GGA-PBEsol gives CsInBr3 in Imm2 an average electronic part of the relative permittivity of 3.086 and a directionally averaged long-wavelength refractive index of 1.757.

LDA predicts that AgInGa4Te2S2Se4 in P2 has a formation energy referenced to the P-42m phases of AgInGa4S4Se4 and AgInGa4Te4Se4 of -1.544 meV/atom.

ωB97X gives Mg2ZnO3 in P4/nmm (+1.5% uniaxial strain along [100]) a calculated Eg of 9.17 eV.

GGA-PBEsol predicts that Ba2AgCuAs2 in P-6m2 (remark: without LO-TO splitting) has a highest-frequency Γ mode without LO–TO splitting of 194 cm^-1.

r²SCAN gives LuBiO4 in P2/c a volumetric mass density of 9.818 g/cc, an average nearest-neighbor distance ⟨dNN⟩ of 2.085 Å, a unit-cell edge length a of 5.183 Å, a length of lattice vector b of 5.414 Å, a length of lattice vector c of 5.404 Å and a conventional unit-cell parameter β of 92.25 degrees.

PET-OMat-S (machine-learned potential) predicts that RbNaCdSe2 in I-4m2 (remark: without LO-TO splitting) has a highest-frequency Γ mode without LO–TO splitting of 229 cm^-1.

LDA predicts that Zr4C3P in Pm-3m has a N(E) within ~0.4 eV of EF of 0.242 states/eV per atom, a G_VRH of 146.8 GPa, an E_VRH of 358.3 GPa, a highest Γ-point phonon frequency of the simulation cell of 515.4 cm^-1, a formation energy referenced to the Fm-3m phases of ZrC and ZrP of 203.3 meV/atom and a Hill-averaged Poisson ratio of 0.220.

mBEEF gives Ag2Ga2SeTe3 in C2 (remark: doubtful: it includes the strain energy of another functional's geometry) a formation energy of -0.39 eV atom⁻¹.

HSE predicts that AlPS3Se in P1 ((001) in-plane biaxial strain of -0.8%) has a calculated minimum direct energy gap of 3.242 eV.

PET-OMat-S (machine-learned potential) gives Ni4AgAl5 in P4/mmm a C44 of 82.24 GPa, a Hill-averaged Poisson ratio of 0.319, a polycrystalline longitudinal sound velocity of 5.930 km/s, a polycrystalline transverse sound velocity of 3.058 km/s and a Debye characteristic temperature from elastic data of 434.6 K.

GGA-PBEsol gives In4AuSb4As in Imm2 a formation energy of 0.01 eV atom⁻¹.

mBJ gives MgCdO2 in Pmmn a reciprocal of the direction-averaged inverse hole effective mass of 1.432 mₑ.

rVV10 gives AlIn2GaTe2SeS in Cm a reciprocal of the direction-averaged inverse hole effective mass of 0.211 mₑ, a G_VRH of 10.43 GPa, an E_VRH of 27.47 GPa, a highest Γ-point phonon frequency of the simulation cell of 344.2 cm^-1, a formation energy referenced to the Cm phases of In3GaTe2SeS and Al3GaTe2SeS of 3.802 meV/atom and a Hill-averaged Poisson ratio of 0.316.

SevenNet-0 (machine-learned potential) gives RbTcF6 in Fm-3m a G_VRH of 4.45 GPa, an E_VRH of 11.88 GPa, a C11 of 31.30 GPa, a C12 of 2.37 GPa, a C44 of 1.44 GPa and a Hill-averaged Poisson ratio of 0.335.

HLE16 gives AuSbO4 in I-4 (remark: doubtful) a reciprocal of the direction-averaged inverse hole effective mass of 3.161 mₑ.

HSE predicts that ScZr2MgN in P4/mmm ((001) in-plane biaxial strain of +1.6%) has a N(E) within ~0.2 eV of EF of 0.371 states/eV per atom, a strain energy per atom of 8.322 meV/atom and a mean in-plane stress σ∥ (positive = tensile) of 4.367 GPa.